Computed values

crystal & symmetry & case & method & volume [Å³ per atom] \\
\hline
ordered Hf$_{0.75}$Zr$_{0.25}$O$_2$ & P$\bar{4}$2m & (001)-plane biaxial strain: +1.6% & PBE & 12 \\
NiCu3 & C2/m & - & PBEsol & 11 \\